DFT results

PBEsol at r2SCAN's lattice gives aluminum incorporated on the lanthanum sublattice in hexagonal La2O3 (q = -1, point group Cs, approximately C_3v) a mean distance from Al to 4 O neighbours (for the defect's Al) of 1.807 Å.